Computed values

r2SCAN predicts that the (11-22) face of niobium cobalt germanide Nb2Co3Ge (space group P6_3/mmc) (remark: on (11−22), next to Co and Nb) has an energy of H2O's fragments side by side in r2SCAN of -2.41 eV.

r2SCAN predicts that the (311) surface of HfTiW4 (space group F-43m) (remark: on the second side of (311), O next to Hf, H to Hf, Ti and W) has an energy of H2O's fragments side by side in r2SCAN of -2.67 eV.

r2SCAN predicts that the (110) face of intermetallic Fe2Ni5Ga (space group Fmmm) (remark: on (110), next to Fe and Ni) has an energy of H2O's fragments side by side in r2SCAN of -0.97 eV.

r2SCAN predicts that the (001) face of intermetallic Nb3Be3Ga2 (space group Cmcm) (remark: on (001), next to Be and Nb) has an energy of H2O's fragments side by side in r2SCAN of -2.59 eV.

r2SCAN predicts that the (01-12) face of intermetallic Sr2NiRh3 (space group R-3m) (remark: on (01−12), O next to Sr, H to Rh) has an energy of H2O's fragments side by side in r2SCAN of -2.62 eV.

r2SCAN gives the (210) surface of ZrMnGe (space group Pnma) (remark: on (210), O next to Zr, H to Mn and Zr) an energy of H2O's fragments side by side in r2SCAN of -2.02 eV.

r2SCAN predicts that the (101) face of molybdenum manganese arsenide MoMnAs2 (space group P2_1/m) (remark: on (101), next to Mn) has an energy of H2O's fragments side by side in r2SCAN of -0.59 eV.

r2SCAN gives the (100) face of sodium tin sulfide Na3Sn4S8 (space group C2/m) (remark: on (100), O next to Na and Sn, H to S) an energy of H2O's fragments side by side in r2SCAN of 0.46 eV.

r2SCAN gives the (010) face of intermetallic Mn5Fe (space group Cmmm) (remark: on (010), next to Mn) an energy of H2O's fragments side by side in r2SCAN of -1.56 eV.

r2SCAN predicts that the (111) face of L12 Ni3Mn (remark: on (111), O next to Mn, H to Ni) has an energy of H2O's fragments side by side in r2SCAN of -0.67 eV.

r2SCAN predicts that the (112) face of Ni4La2GeSb3 (space group P4mm) (remark: on the NiGe side of (112), O next to La, H to La and Ni) has an energy of H2O's fragments side by side in r2SCAN of -1.52 eV.

r2SCAN gives the (110) face of CsCl-type GaCo (remark: on (110), O next to Co and Ga, H to Co) an energy of H2O's fragments side by side in r2SCAN of -0.54 eV.

r2SCAN gives the (001) surface of TaMoN (space group P4/nmm) (remark: on (001), O next to Ta, H to N) an energy of H2O's fragments side by side in r2SCAN of -0.41 eV.

r2SCAN gives the (10-10) face of intermetallic Co3InSn2 (space group P6/mmm) (remark: on (10−10), next to Co and In) an energy of H2O's fragments side by side in r2SCAN of -0.84 eV.

r2SCAN gives the (001) face of zirconium molybdenum nitride ZrMoN (space group P4/nmm) (remark: on (001), O next to Zr, H to N) an energy of H2O's fragments side by side in r2SCAN of -0.54 eV.

r2SCAN predicts that the (010) surface of Sc6Zr2N (space group C2/c) (remark: on (010), O next to Sc, H to Sc and Zr) has an energy of H2O's fragments side by side in r2SCAN of -3.69 eV.

r2SCAN predicts that the (10-10) face of intermetallic CaNd5In3 (space group P-62m) (remark: on the CaNdIn side of (10−10), O next to Ca and Nd, H to Ca, In and Nd) has an energy of H2O's fragments side by side in r2SCAN of -3.27 eV.

r2SCAN predicts that the (011) face of intermetallic LuNiRu (space group Imma) (remark: on (011), next to Lu and Ni) has an energy of H2O's fragments side by side in r2SCAN of -2.82 eV.

r2SCAN predicts that the (110) face of intermetallic Nb2Mo (space group I4/mmm) (remark: on (110), next to Mo and Nb) has an energy of H2O's fragments side by side in r2SCAN of -2.71 eV.

r2SCAN predicts that the (131) face of intermetallic TiAl2 (space group Cmmm) (remark: on (131), O next to Al and Ti, H to Ti) has an energy of H2O's fragments side by side in r2SCAN of -2.30 eV.

r2SCAN gives the (11-1) face of intermetallic Ba2Rh2In (space group C2/c) (remark: on (11−1), O next to Ba, H to Rh) an energy of H2O's fragments side by side in r2SCAN of -2.79 eV.

r2SCAN gives the (110) surface of Ta3Nb (space group Fm-3m) (remark: on (110), O next to Nb and Ta, H to Ta) an energy of H2O's fragments side by side in r2SCAN of -3.27 eV.

r2SCAN predicts that the (001) face of intermetallic CaHfIr (space group P4/nmm) (remark: on (001), O next to Ca, H to Ir) has an energy of H2O's fragments side by side in r2SCAN of -2.35 eV.

r2SCAN predicts that the (001) surface of HfZr5Si4 (space group P4/m) (remark: on the Zr side of (001), next to Zr) has an energy of H2O's fragments side by side in r2SCAN of -3.72 eV.

r2SCAN predicts that the (10-2) face of intermetallic Ta6W3Ru (space group P2_1/m) (remark: on (10−2), O next to Ta and W, H to Ta) has an energy of H2O's fragments side by side in r2SCAN of -2.86 eV.

r2SCAN predicts that the (010) face of neodymium bismuth telluride Nd3BiTe2 (space group Cmmm) (remark: on the Nd2BiTe side of (010), next to Nd) has an energy of H2O's fragments side by side in r2SCAN of -0.69 eV.

r2SCAN predicts that the (110) face of nickel palladium silicide NiPdSi2 (space group Pmc2_1) (remark: on (110), next to Si) has an energy of H2O's fragments side by side in r2SCAN of -2.14 eV.

r2SCAN predicts that the (112) surface of BaPdIn2Sn (space group I4mm) (remark: on the Pd side of (112), O next to Ba and In, H to Pd) has an energy of H2O's fragments side by side in r2SCAN of -0.48 eV.

r2SCAN predicts that the (001) surface of MgZr4N5 (space group I4/m) (remark: on (001), O next to Zr, H to N) has an energy of H2O's fragments side by side in r2SCAN of -0.98 eV.

r2SCAN gives the (110) face of intermetallic Rh3CuAl2 (space group P4/mmm) (remark: on (110), O next to Al and Rh, H to Rh) an energy of H2O's fragments side by side in r2SCAN of -1.10 eV.

r2SCAN predicts that the (010) face of lanthanum bismuth telluride La5Bi4Te (space group Immm) (remark: on (010), next to La) has an energy of H2O's fragments side by side in r2SCAN of -0.97 eV.

r2SCAN predicts that the (112) face of intermetallic BaPtSn3 (space group I4mm) (remark: on the Pt side of (112), O next to Ba, H to Pt) has an energy of H2O's fragments side by side in r2SCAN of 0.24 eV.